Simulation summary

Within r2SCAN, an O atom (bonded to 2 In and 1 Ga; 3.18 Å from the defect) at an O vacancy (charge 0; the missing O was bonded to 2 In and 1 Ga; nearest metals In at 1.7 Å, In at 2.1 Å, Ga at 2.4 Å, Ga at 3.1 Å and Ga at 3.4 Å) in InGaZnO4 quenched into the amorphous state at 270 K ps⁻¹ (remark: not checked against measurements; a learned potential made the glass; the structure isn't a minimum in HSE06; with the core hole its sign may differ) is found to have an initial-state contribution to the O 1s binding energy shift from the average over O atoms in the defect-free film of -0.06 eV and an O 1s BE shift (initial state only, same atom, defective minus pristine) of 0.05 eV.

Within PBEsol, the Σ5 (670)/(9-20)[001] asymmetric tilt grain boundary in fcc Ir (remark: not checked against measurements) is found to have a work of separation (W_sep) of 5.12 J/m2.

An O atom (bonded to 3 Ga; 1.59 Å from the defect) at interstitial H (charge -1; as a hydroxyl; nearest metals Ga at 2.5 Å, Ga at 2.5 Å, Ga at 2.8 Å, Ga at 3.0 Å and Ga at 3.0 Å) in amorphous Ga2O3 was studied in HSE06 on r2SCAN geometries (remark: such values missed their lab check; a learned potential made the glass; metals trap two of the electrons, and in HSE06 such forms are almost never as stable as charge +1; includes a lasting rearrangement of the glass), where its oxygen-17 quadrupolar coupling C_Q equals 2.34 MHz.

Within rev-vdW-DF2//r2SCAN+rVV10, the reaction N-H* + ZrCp(NMe2)3 → N-Zr(C5H5)(NMe2)2* + HNMe2 (first ligand exchange) on AlN(10-10), with one NH2 on each top Al and one H on each top N (0.93 nm² cell) (remark: r2SCAN+rVV10 missed its lab check on barriers) is found to have an Ea from the adsorbed state of 1.05 eV, a relative energy of the transition state (zero = separated reactants) of 0.27 eV and an Ea,rev (from adsorbed products) of 0.21 eV.

Within harmonic transition-state theory on rev-vdW-DF2, the dissociation of adsorbed MoCl5 into adsorbed MoCl4 and Cl on H-precovered Mo(110) (5.3 H atoms per nm²) (slab area 1.12 × 10⁻¹⁴ cm² per cell) (remark: this method missed its lab check on clean surfaces' barriers; may be too fast, as any rise to the separated fragments isn't counted; further bonds break past the saddle) is found to have a log10 of the reactive uptake coefficient at 300 °C, excluding site blocking by the layer of 0.0.

a short-circuited Pt(001)/BaTiO3(001)/Pt(001) capacitor with a tetragonal P4mm film (25 cation planes thick, ending in TiO2, fcc Pt strained to fit the film, abrupt single-domain model) was studied in PBEsol with a finer k-mesh on r2SCAN+rVV10 geometries (remark: the same calculation in r2SCAN+rVV10 missed its lab check; carriers spilled into the film in r2SCAN+rVV10, so barriers and fields reflect a pinned band edge, not the interface; includes any change in the interface's bonding), where its Φn(P away from electrode) − Φn(P toward electrode) equals 0.43 eV.

The reaction Ru(EtCp)2 → C14H17Ru* + H* (by C-H scission; Ru(EtCp)2 = bis(ethylcyclopentadienyl)ruthenium) at a full inhibitor layer of aniline (bound by aniline → C6H6N* + ½ H2; 2.0 per nm²) on bare Co(0001) (1.47 nm² cell, gas at 10 Pa) was studied in transition-state theory on optB88-vdW//r2SCAN+rVV10 (remark: not checked against measurements; assumes that the H is carried off; the inhibitors move aside, over an unknown barrier; with estimated vibrations), where its log10 of the site-normalized net reaction rate in s⁻¹ at 150 °C, with competing channels neglected equals -0.6, its log10 of the site-normalized net reaction rate in s⁻¹ at 250 °C, with competing channels neglected equals -0.5 and its log10 of the site-normalized net reaction rate in s⁻¹ at 350 °C, with competing channels neglected equals -0.6.

The reaction Si-C + NH3 → Si-NH2 + H-C of one molecule with one Si-C bond in Si28B24N54C8H10 model of amorphous SiBCN with 8 at.% hydrogen (one bond chosen as representative, 1.88 Å long, coordination 3 N + 1 C at the attacked Si and 1 B + 3 Si at the leaving C, angles to the bond at that C 77°, 99°, 115°) was studied in transition-state theory on r2SCAN+rVV10 (remark: not checked against measurements; the glass is a bond-switching model; other bonds change too; this glass's gap and easiest reactions may be those of defects; the highest of 2 saddles; the H passes by way of another atom; includes the molecule's move from another atom, where it may react more easily; a higher saddle may lie on the way; the search may have missed a lower form; no tunnelling or back reaction), where its log10 rate coefficient (s⁻¹, molecule already at the bond, 400 °C) equals -14.4 and its log10 rate coefficient (s⁻¹, molecule already at the bond, 900 °C) equals -2.6.

Within r2SCAN on HSE06 geometries, Au incorporated on the Si sublattice (AuSi) in beta-Si3N4 (space group P63/m) (charge +1, spin 1, about C1 symmetry, nucleus: Si with 4 N at 1.69 to 1.77 Å, 3.3 Å from the atom with the most spin) is found to have an integrated spin magnetization in the atom's Voronoi volume of 0.008 electrons.

Within PBEsol (partly with r2SCAN force constants) + T-matrix and Boltzmann transport, Cr on Si's site in zinc-blende GeSi (space group F-43m) (ordered model, neutral, 2 unpaired electrons, 1e20 defects/cm³, 300 K, relaxation-time approximation) (remark: the same calculation in r2SCAN missed its lab check; leaves out scattering by the defect's spin or reorientation; from a small supercell, whose images affect the defect strongly; the real, disordered material conducts heat much less well) is found to have a frequency at which the cumulative κL reaches 50% of its total of 1.3 THz and a phonon mean free path at 50% cumulative thermal conductivity of 980 nm.

An O atom (bonded to 2 In and 1 Ga; 3.82 Å from the defect) at an O vacancy (charge 0; the missing O was bonded to 1 In and 2 Ga; nearest metals In at 1.7 Å, Ga at 1.8 Å, Ga at 2.5 Å, Ga at 3.3 Å and In at 3.4 Å) in amorphous In-Ga-O with In:Ga = 2:1 was studied in r2SCAN (remark: not checked against measurements; a learned potential made the glass; includes a lasting rearrangement of the glass; with the core hole its sign may differ), where its initial-state contribution to the O 1s binding energy shift from the average over O atoms in the defect-free film equals -0.23 eV and its O 1s BE shift (initial state only, same atom, defective minus pristine) equals -0.14 eV.

Within transition-state theory on RPBE//r2SCAN+rVV10, the reaction H* + H* → H2(g) (recombinative desorption) at neighbouring atoms of two dimers in one row (Si-H and Si-H) on H-covered 2×1 Si0.75Ge0.25(001) surface (slab model with a 2.41 nm² lateral cell) (remark: r2SCAN+rVV10 missed its lab check on barriers; one random arrangement of the alloy) is found to have a log10(k/s⁻¹) at 400 °C of -1.6, a log10(k/s⁻¹) at 600 °C of 2.1, a log10(k/s⁻¹) at 800 °C of 4.3 and a log10(k/s⁻¹) at 1000 °C of 5.9.

oxygen vacancy near the a-Al2O3/a-InGaZn4O7 interface (0.7 Å deep in the a-Al2O3 layer measured from interface 1, bonded to 2 Al and 1 Zn) was studied in HISS (remark: one site in one model; includes a wider rearrangement of the stack; not converged with the cell's size; a lower structure may be missing; the same calculation in HSE06 missed its lab check), where its disproportionation energy U_eff for 2 D^q → D^(q+1) + D^(q−1), q = +1 equals -1.49 eV.

wurtzite GaN with Sc on 50% of the cation sites ((0001) film at +3% biaxial strain, one quasi-random Ga24Sc24N48 cell, lowest unconstrained path found for polarization reversal in 48 formula units) was studied in r2SCAN+rVV10, where its volume per cation at the transition state equals 24.90 Å^3, its axial ratio c/a of the saddle-point configuration equals 1.359 and its calculated band gap (at the transition state) equals 1.88 eV.

the reactant complex of the gas-phase reaction HfCpCl3 + SiH(NH2)3 → HfHCpCl2 + SiCl(NH2)3 (singlet; second reactant: a molecular model of a hydride on nitride; surface modeled: silicon nitride) was studied in ωB97X-D3(BJ), where its r(Hf–Cl) of the scissile bond equals 2.48 Å, its Hf-Cl Mayer bond order (bond broken by the reaction) equals 0.86, its r(Si–H) of the scissile bond equals 1.52 Å, its Si-H Mayer bond order (bond broken by the reaction) equals 0.73, its hafnium–hydrogen distance for the bond that the reaction forms equals 2.23 Å and its MBO(Hf–H) for the bond formed during the reaction equals 0.23.

Within HSE06, the B–H complex (B_Si–H_i) in α-quartz SiO2 (total magnetic moment 1 μB for q = +1 and 0 μB for q = 0) (remark: such values missed their lab check) is found to have a relaxation energy in charge state 0, from the equilibrium geometry of charge state +1 of 1.75 eV.

the reaction SiH2Br* → SiHBr* + H* on Si/Ti-terminated C54-TiSi2(131) (axes a < b < c) was studied in harmonic transition-state theory on optB88-vdW//rev-vdW-DF2 (remark: the same calculation in rev-vdW-DF2 missed its lab check on barriers; the barrier may be too low, as DFT didn't follow the whole path), where its log10 of the rate constant of the forward reaction in s⁻¹ at 200 °C equals 8.6, its log10 of the rate constant of the forward reaction in s⁻¹ at 300 °C equals 9.4, its log10 of the rate constant of the forward reaction in s⁻¹ at 400 °C equals 10.0 and its log10 of the reverse rate constant in s⁻¹ at 300 °C, per site at unit coverages equals 8.0.

an isolated pair of neutral Ti and Re atoms (lowest electronic state found, relative to the separate atoms) was studied in scalar-relativistic r2SCAN (remark: not checked against measurements; r2SCAN's free Ti atom has a configuration that isn't the lowest in CCSD(T); lacks spin-orbit coupling, which matters here), where its two-body interaction energy at 1.6 Å separation equals 0.110 eV, its two-body interaction energy at 1.8 Å separation equals -2.831 eV and its two-body interaction energy at 2 Å separation equals -3.271 eV.

Within ωB97M-V//ωB97X-D3(BJ), the gas-phase dissociative ionization e⁻ + GeMe2(CF3) → GeMe(CF3)⁺ + CH3 + 2 e⁻ (remark: not checked against measurements) is found to have a thermochemical threshold at 0 K of 10.87 eV.

Within B2GP-PLYP-D3(BJ)//ωB97X-D3(BJ), the gas-phase dissociative ionization e⁻ + ZnMe(dmae) → Zn(dmae)⁺ + CH3 + 2 e⁻ (dmae: 2-dimethylaminoethoxo) (remark: not checked against measurements) is found to have a thermochemical threshold at 0 K of 9.65 eV.

an isolated pair of neutral Fe atoms (lowest electronic state found, relative to the separate atoms) was studied in scalar-relativistic PBE0 (remark: not checked against measurements), where its two-body interaction energy at 0.25 Å separation equals 7364.9 eV, its two-body interaction energy at 0.3 Å separation equals 4734.0 eV, its two-body interaction energy at 0.35 Å separation equals 3213.4 eV, its two-body interaction energy at 0.4 Å separation equals 2279.2 eV, its two-body interaction energy at 0.45 Å separation equals 1593.8 eV and its two-body interaction energy at 0.5 Å separation equals 1106.6 eV.

Within ωB97M-V/SMD//B3LYP-D4 with no outer waters, the aqueous conversion of [As(C3H2O4)(OH)4]⁻ (trigonal bipyramidal, singlet, ligand bound by 1 carboxyl O) to [As(C3H3O4)(OH)5]⁻ (octahedral, singlet, ligand bound by 1 carboxyl O, protonated at carboxyl O) (balanced by liquid water; ligand, in any protonation state: malonate) (remark: not checked against measurements) is found to have a ΔG° at 25 °C of 16.6 kJ/mol.

[CrO2F2(OH)]⁻ in aqueous solution (trig. bipyramidal, 2S + 1 = 1) was studied in ωB97M-V/SMD//B3LYP-D4 with no outer waters, where its intrinsic atomic orbital partial charge on chromium equals 1.56 e, its average net charge per F ligand from IAO population analysis equals -0.60 e, its net charge of the coordinated OH group in the intrinsic atomic orbital basis equals -0.45 e, its average net charge per oxo ligand from IAO population analysis equals -0.45 e and its partial charge on the most positive H atom from intrinsic atomic orbital analysis equals 0.395 e.

the reaction SiN(C(CH3)(NCH(CH3)2))(CH(CH3)2)* → iPr-amd* + Si* on Cu(111) (iPr-amd: N,N'-diisopropylacetamidinate) was studied in rev-vdW-DF2 (remark: not checked against measurements), where its reaction energy at infinite separation of the adsorbed species equals 0.70 eV.